orthorhombic Ga7P3AsSb3 (Imm2) by PBEsol -> ρ 6.164 g/cm3, mean distance to the closest neighbouring atom 2.568 angstrom, a-axis length 3.719 angstrom, unit-cell parameter b 5.295 angstrom, cell length c 27.94 angstrom, average of the 6 shortest interatomic distances from the Ga site 2.728 angstrom
monoclinic PdAuAg2Ga6 (P2) by r²SCAN -> ρ 8.744 g/cm3, mean distance to the closest neighbouring atom 2.589 angstrom, a-axis length 5.239 angstrom, unit-cell parameter b 5.570 angstrom, cell length c 6.118 angstrom, lattice angle β of the conventional cell 94.31 deg
Si3H12AlN (R3m) by r2SCAN+rVV10 -> ρ 1.169 g/cm3, mean distance to the closest neighbouring atom 1.528 angstrom, a-axis length 10.03 angstrom, cell length c 6.713 angstrom, average of the 3 shortest interatomic distances from the Si site 1.478 angstrom
Cs2Hg2Se3 (C2/m) by HSE06 -> ρ 5.882 g/cm3, mean distance to the closest neighbouring atom 2.894 angstrom, a-axis length 15.27 angstrom, unit-cell parameter b 4.498 angstrom, cell length c 9.188 angstrom, lattice angle β of the conventional cell 126.0 deg
MgHg2Be2Se5 (I-4m2) by HSE06 -> ρ 5.959 g/cm3, mean distance to the closest neighbouring atom 2.438 angstrom, a-axis length 3.974 angstrom, cell length c 29.59 angstrom, average of the 4 shortest interatomic distances from the Be site 2.306 angstrom
monoclinic Mg2Co2Si3 (C2/m) by r²SCAN -> ρ 4.338 g/cm3, mean distance to the closest neighbouring atom 2.345 angstrom, a-axis length 9.170 angstrom, unit-cell parameter b 3.670 angstrom, cell length c 6.380 angstrom, lattice angle β of the conventional cell 116.6 deg
monoclinic ordered In0.75Ga0.25P0.25Sb0.75 (Pm) by r²SCAN -> ρ 5.428 g/cm3, mean distance to the closest neighbouring atom 2.622 angstrom, a-axis length 6.282 angstrom, unit-cell parameter b 4.441 angstrom, cell length c 8.887 angstrom, lattice angle β of the conventional cell 90.17 deg
tetragonal Li5PTe (P4/mmm) by PBEsol -> ρ 2.740 g/cm3, mean distance to the closest neighbouring atom 2.655 angstrom, a-axis length 4.266 angstrom, cell length c 6.436 angstrom, average of the 8 shortest interatomic distances from the Te site 2.696 angstrom
cubic Ag3PO4 (silver phosphate) (P-43n), +0.8% uniaxial strain along [001] by HSE06 -> ρ 6.239 g/cm3, mean distance to the closest neighbouring atom 1.863 angstrom, d_min(O–first shell) 1.546 angstrom, maximum first-shell bond length around oxygen 1.546 angstrom, average transverse strain -0.305 % [measured: unstrained Ag3PO4 (cubic, P-43n): density = 6.37 g/cm³ (298 K)]
rhombohedral Fe6PbSi (R-3m) by PBEsol -> ρ 9.750 g/cm3, mean distance to the closest neighbouring atom 2.355 angstrom, a-axis length 4.055 angstrom, cell length c 20.46 angstrom, average of the 14 shortest interatomic distances from the Pb site 2.760 angstrom
monoclinic InZnI3 (C2/m) by r2SCAN+rVV10 -> ρ 4.876 g/cm3, mean distance to the closest neighbouring atom 2.736 angstrom, a-axis length 13.01 angstrom, unit-cell parameter b 10.44 angstrom, cell length c 5.625 angstrom, lattice angle β of the conventional cell 90.26 deg
orthorhombic Mg4La2PtCd (Amm2) by r²SCAN -> ρ 5.653 g/cm3, mean distance to the closest neighbouring atom 2.862 angstrom, a-axis length 8.165 angstrom, unit-cell parameter b 4.618 angstrom, cell length c 10.63 angstrom, average of the 9 shortest interatomic distances from the Cd site 3.019 angstrom
BaY2N2 (I4/mmm) by r²SCAN -> ρ 5.035 g/cm3, mean distance to the closest neighbouring atom 2.570 angstrom, a-axis length 4.438 angstrom, cell length c 11.49 angstrom, average of the 4 shortest interatomic distances from the N site 2.323 angstrom
cubic ordered LaP0.5As0.5 (Fd-3m) by PBEsol -> ρ 5.775 g/cm3, mean distance to the closest neighbouring atom 3.010 angstrom, a-axis length 12.09 angstrom
TcF6 (R-3) by r2SCAN+D3(BJ) -> ρ 3.739 g/cm3, mean distance to the closest neighbouring atom 1.825 angstrom, a-axis length 4.910 angstrom, cell length c 13.52 angstrom, average of the 6 shortest interatomic distances from the Tc site 1.825 angstrom [measured: TcF6 (Im-3m): density = 3.02 g/cm³]
monoclinic BeCuGaSe3 (Cm), Cm order with 57% unlike pairs by HSE06 -> ρ 5.135 g/cm3, mean distance to the closest neighbouring atom 2.274 angstrom, a-axis length 6.702 angstrom, unit-cell parameter b 11.58 angstrom, cell length c 6.709 angstrom, lattice angle β of the conventional cell 109.5 deg
monoclinic Pb2SbTe2Se (Pm) by r2SCAN+rVV10 -> ρ 7.356 g/cm3, mean distance to the closest neighbouring atom 2.871 angstrom, a-axis length 9.407 angstrom, unit-cell parameter b 4.073 angstrom, cell length c 10.37 angstrom, lattice angle β of the conventional cell 98.41 deg
hexagonal Y2TiLi6 (P6/mmm) by PBEsol -> ρ 2.294 g/cm3, mean distance to the closest neighbouring atom 2.850 angstrom, a-axis length 8.555 angstrom, cell length c 3.053 angstrom, average of the 11 shortest interatomic distances from the Li site 3.098 angstrom
rhombohedral Co5PdCu2 (R3m) by r²SCAN -> ρ 9.458 g/cm3, mean distance to the closest neighbouring atom 2.487 angstrom, a-axis length 2.545 angstrom, cell length c 49.59 angstrom, average of the 12 shortest interatomic distances from the Cu site 2.554 angstrom
CaNi2Sb2 (P4/nmm) by r²SCAN -> ρ 6.748 g/cm3, mean distance to the closest neighbouring atom 2.673 angstrom, a-axis length 4.417 angstrom, cell length c 10.12 angstrom, minimum pair distance r_min around Ni sites 2.498 angstrom
orthorhombic Nb6MoNi5 (Immm) by r²SCAN -> ρ 8.878 g/cm3, mean distance to the closest neighbouring atom 2.585 angstrom, a-axis length 4.345 angstrom, unit-cell parameter b 6.019 angstrom, cell length c 13.54 angstrom, average of the 8 shortest interatomic distances from the Ni site 2.676 angstrom
orthorhombic Rh7Pt (Fmm2) by PBEsol -> ρ 13.83 g/cm3, mean distance to the closest neighbouring atom 2.675 angstrom, a-axis length 5.386 angstrom, unit-cell parameter b 8.747 angstrom, cell length c 9.331 angstrom, average of the 12 shortest interatomic distances from the Rh site 2.688 angstrom
tetragonal CoIr2Al2 (I4/mmm) by PBEsol -> ρ 11.89 g/cm3, mean distance to the closest neighbouring atom 2.572 angstrom, a-axis length 2.787 angstrom, cell length c 17.89 angstrom, average of the 12 shortest interatomic distances from the Ir site 2.647 angstrom
cubic Fe7Ge (Fm-3m) by r²SCAN -> ρ 7.903 g/cm3, mean distance to the closest neighbouring atom 2.582 angstrom, a-axis length 7.304 angstrom, average of the 12 shortest interatomic distances from the Fe site 2.582 angstrom